First-principles data

Calculations on a (101)-oriented surface of TmVO4 (thulium vanadate) (I41/amd) (terminated by Tm over 2 O, from the bulk band edges) with HSE (remark: 4f levels left out) yield an electron affinity of 2.5 eV. Calculations on the H_i-Be_B associate in hexagonal boron nitride with r²SCAN yield a transition level above valence band (0/-2) of 3.63 eV. Calculations on La2Ag2O2TeSe (P4mm) with r2SCAN with HSE06 band edges yield a p type limit above valence band of -0.44 eV and a n type limit below conduction band of 1.17 eV. Calculations on the (100) ZnNiP4O12 surface (C2/c) (terminated by O over PO, from the bulk band edges) with HSE yield an electron affinity of 3.6 eV.